Simulation summary

CeIrAl in Pnma, neutral Ir vacancy, Ir-rich by r²SCAN => unrelaxed defect formation energy 2.93 eV, total moment difference (final − initial) 0.9 μB
AlB2-type YSi2, neutral point defect V_Y, Y-rich by r²SCAN => unrelaxed defect formation energy 3.36 eV
Y3BiO7 in P-1, neutral Y vacancy, site 2i at 0.27 0.48 0.39, Y-rich by r²SCAN => unrelaxed defect formation energy 15.73 eV, total moment difference (final − initial) 1 μB
Ba3NiIr2O9 in P63/mmc, neutral Ni vacancy, Ni-rich by r2SCAN+U => unrelaxed defect formation energy 3.04 eV, total moment difference (final − initial) 0.0 μB
orthorhombic Ca6AgAu2 in Immm, neutral point defect V_Au, site 4j at 0.5 0 0.13, Au-rich by r²SCAN => unrelaxed defect formation energy 2.11 eV, total moment difference (final − initial) 0.0 μB
orthorhombic Tb2RuB6 in Pbam, neutral point defect V_Ru, Ru-rich by r²SCAN => unrelaxed defect formation energy 3.82 eV, change in total magnetization ΔM (4f moments not counted) 0.0 μB
hexagonal Ta4AlC3 in P6_3/mmc, neutral point defect V_C, site 2a at 0 0 0, C-rich by r²SCAN => unrelaxed defect formation energy 0.85 eV, total moment difference (final − initial) 0.0 μB
orthorhombic LaZn3As3 in Pnma, neutral point defect V_La, La-rich by r²SCAN => unrelaxed defect formation energy 5.30 eV
orthorhombic NbVP in Pnma, neutral point defect Vac_V, V-rich by r²SCAN => unrelaxed defect formation energy 1.62 eV, total moment difference (final − initial) 0.0 μB
AlB2-type VB2 in P6/mmm, neutral point defect Vac_V, V-rich by r²SCAN => unrelaxed defect formation energy 2.28 eV, total moment difference (final − initial) 0.0 μB
tetragonal BaTa4O6 in P4/mmm, neutral point defect V_Ta, site 2h at 0.5 0.5 0.26, Ta-rich by r²SCAN => unrelaxed defect formation energy 4.25 eV, total moment difference (final − initial) 0.0 μB
orthorhombic Sc2TeSe2 in Immm, neutral point defect V_Sc, Sc-rich by r2SCAN+rVV10 => unrelaxed defect formation energy 6.70 eV
tetragonal ordered PbZr0.75Ti0.25O3 in I4mm, neutral point defect V_Zr, site 4b at 0 0.5 0.28, Zr-rich by r²SCAN (remark: Another defect let the crystal relax to a form that is 3 meV per atom lower, so the crystal is unstable at 0 K) => unrelaxed defect formation energy 18.40 eV, total moment difference (final − initial) 2 μB
rhombohedral ordered ZnSe0.5S0.5 in R3m, neutral point defect V_Se, Se-rich by r²SCAN => unrelaxed defect formation energy 4.50 eV, total moment difference (final − initial) 0.0 μB
stannite Cu2ZnGeS4, neutral point defect V_S, S-rich by r²SCAN => unrelaxed defect formation energy 3.30 eV, total moment difference (final − initial) 0.0 μB
rhombohedral Sr7Nb6O21 in R-3, neutral point defect V_Nb, site 6c at 0 0 0.31, Nb-rich by r²SCAN => unrelaxed defect formation energy 8.24 eV